DFT results

| formula | case | functional | remark | Ti 2p3/2 binding energy shift relative to the substrate peak [eV] |
|---|---|---|---|---|
| clean rutile TiO$_{2}$(110) | surface Ti atom (bonded to 5 O, and to N of the adsorbate; 0.7 Å below the adsorbate-free surface's top heavy atom) beside the adsorbed product of the step SiH3(NiPr2) → SiH3* + NiPr2*, adsorbed at an areal density of 0.87/nm² | HSE06 ΔSCF on r2SCAN+rVV10 geometries | its lab check passed, but had no case like this; the product may have lower forms; less sure for a transition metal in a compound | -0.85 |